Formula & Space group & Case & Theory & Remark & Result & observed \\
\hline
Ga$_5$Mg$_2$ & I4/mmm, tetragonal & - & DFT-r2SCAN & - & density 5.09 g/cm^3; energy above the convex hull of competing phases -10 meV atom⁻¹; cohesive energy (E$_{coh}$) 2.65 eV/atom; D(E$_F$) 0.23 per eV per atom & - \\
BeNb & Pm$\bar{3}$m, cubic & (210) facet & r²SCAN+rVV10 & - & E$_{surf}$ 2.61 J m⁻² & - \\
Sn$_3$InNb$_{12}$ & Pmmm, orthorhombic & - & DFT-PBEsol & - & G 31 GPa; elastic modulus 88 GPa & - \\
Au$_2$Mg$_2$Ca$_3$P$_4$ & P$\bar{3}$m1, trigonal & - & DFT-HSE06 & - & volume 21.2 Å3/atom & - \\
Zn$_2$MgS$_3$ & Cmc2$_1$, orthorhombic & - & HSE06+D3 & - & calculated minimum direct energy gap 3.97 eV; density 3.46 g/cm^3; energy above the convex hull of competing phases 45 meV atom⁻¹ & - \\
Cr$_8$InCu$_7$O$_{32}$ & P$\bar{1}$, triclinic & - & r²SCANh & - & E$_{form}$ -1.41 eV/atom & - \\
ScGeSe3 & R-3 & - & r²SCAN+rVV10 & - & net spin moment 0.00 Bohr magnetons per atom & - \\
VHf$_4$N$_4$ & I4/m, tetragonal & - & DFT-r2SCAN & - & density 12.34 g/cm^3; energy above the convex hull of competing phases 114 meV atom⁻¹; cohesive energy (E$_{coh}$) 7.10 eV/atom; D(E$_F$) 0.30 per eV per atom & - \\
Bi$_3$Te$_2$S & P$\bar{3}$m1, trigonal & - & HSE06 with spin-orbit coupling & - & calculated band gap E$_g$ 0.05 eV & - \\
4H-germanium & P6$_3$/mmc, hexagonal & substitutional chromium (Cr$_{\mathrm{Ge}}$) & the study of a defect in HSE06 (with r²SCAN's lattice and size correction) & - & HSE06 defect acceptor level above the VBM 0.28 eV; ionisation energy of the defect's deepest level with respect to the nearer band edge (HSE06) 0.28 eV & - \\
Zn$_7$Mo & Fm$\bar{3}$m, cubic & sulfur interstitial defect (S$_{\mathrm{i}}$) & DFT-r2SCAN & - & ΔV on adding one S atom 23.3 Å3; ΔM$_{tot}$ of the cell on adding one S atom 0.00 Bohr magnetons & - \\
Ti$_{16}$LiC$_8$As$_7$ & P$\bar{6}$m2, hexagonal & - & DFT-r2SCAN & - & volume 13.3 Å3/atom & - \\
AlPt$_6$Sr$_2$ & C2/m, monoclinic & - & r²SCAN+rVV10 & - & density 13.50 g/cm^3; energy above the convex hull of competing phases 146 meV atom⁻¹; cohesive energy (E$_{coh}$) 5.70 eV/atom; D(E$_F$) 0.29 per eV per atom & - \\
GaZr$_4$N$_2$ & P6$_3$/mmc, hexagonal & (0001) facet & DFT-PBEsol & - & work function 4.47 eV & - \\
Sc$_3$Ge$_4$ & Cmcm, orthorhombic & - & r²SCAN+rVV10 & - & net spin moment 0.00 Bohr magnetons per atom & - \\
Zr3TeCl7 & P3m1 & - & r²SCAN+rVV10 & - & compression modulus 16 GPa & - \\
MgFeGe2O6 & C2/c & - & r²SCAN+U & - & E$_{form}$ -2.10 eV/atom & - \\
AgBSe2 & I-42d & As on Se's site & r²SCAN, against HSE06's band edges & - & acceptor CTL w.r.t. VBM 0.94 eV; depth of the defect's deepest level from the nearer band edge 0.94 eV & - \\
Hf$_3$N$_2$ & P6$_3$mc, hexagonal & - & r²SCAN+rVV10 & - & G 122 GPa; elastic modulus 309 GPa & - \\
SrSb2O4 & C2/m & (100) surface & HSE06, as a correction to r²SCAN+rVV10 & - & IP (HSE06, most stable facet) 5.72 eV; electron affinity χ calculated with HSE06 1.78 eV & - \\
InMgCuTe$_3$ & I$\bar{4}$2d, tetragonal & (110) facet & DFT-r2SCAN & - & E$_{surf}$ 0.35 J m⁻² & - \\
Sc$_3$GeN$_2$ & P6$_3$/mmc, hexagonal & - & revTPSS & - & calculated band gap E$_g$ 0.00 eV & - \\
ordered Cd$_{0.8}$Zn$_{0.2}$O & R3m, rhombohedral & potassium interstitial defect (K$_{\mathrm{i}}$) & DFT-r2SCAN & may include the filling of a band & voltage for inserting one potassium atom 1.12 V & - \\
BeZn$_3$Te$_4$ & P$\bar{4}$3m, cubic & - & DFT-r2SCAN & - & density 5.50 g/cm^3; energy above the convex hull of competing phases 12 meV atom⁻¹; cohesive energy (E$_{coh}$) 2.69 eV/atom & - \\
Ir$_3$Ru$_3$Ce$_2$B$_4$ & P2/m, monoclinic & - & DFT-r2SCAN & the magnetic order is undecided & net spin moment 0.13 Bohr magnetons per atom & - \\
spinel magnesium indium selenide & - & - & r²SCAN+rVV10 & - & E$_{form}$ -0.91 eV/atom & - \\
tau-boride Ni$_{21}$Hf$_2$B$_6$ & - & - & DFT-PBEsol & - & E$_{form}$ -0.43 eV/atom & - \\
ordered Hf$_{0.75}$Zr$_{0.25}$O$_2$ & I$\bar{4}$2m, tetragonal & - & HSEsol & - & net spin moment 0.00 Bohr magnetons per atom & - \\
cuprite-type silver(I) oxide & - & NM calculation & r²SCAN+U & - & E$_{form}$ -0.20 eV/atom & Ag2O (cubic, Pn-3m): formation enthalpy = -31 kJ/mol (298 K) \\
SnIrMg$_2$ & F$\bar{4}$3m, cubic & - & DFT-r2SCAN & - & E$_{form}$ -0.26 eV/atom & - \\
LiNiN & P4/mmm & - & DFT-r2SCAN & - & density 4.05 g/cm^3; energy above the convex hull of competing phases 150 meV atom⁻¹; cohesive energy (E$_{coh}$) 3.82 eV/atom; D(E$_F$) 0.31 per eV per atom & - \\
ZrCaGe$_2$O$_7$ & C2, monoclinic & - & DFT-HSE06 & - & E$_{form}$ -2.56 eV/atom & - \\